Calculated properties

Gd(OH)Se in P21/m was studied in r²SCAN, where its total magnetic moment per atom equals 0.00 μ_B/atom. Within r2SCAN+rVV10, AgBr5 in P21/m is found to have an average Bader volume per Ag atom of 22.2 Å3 and an average Bader volume per Br atom of 33.8 Å3. Within r2SCAN+rVV10, C7H9NO3 in P212121 is found to have a mean atoms-in-molecules (AIM) charge on C of 0.17 e, a mean atoms-in-molecules (AIM) charge on H of 0.07 e, a mean atoms-in-molecules (AIM) charge on O of -0.74 e and a mean atoms-in-molecules (AIM) charge on N of 0.37 e. NdNbO4 in C2/c was studied in r²SCAN, where its me* (20° from c*) equals 0.89 m0, its electron effective mass along the b axis equals 1.9 m0 and its electron m* at 20° relative to the a axis equals 2.0 m0.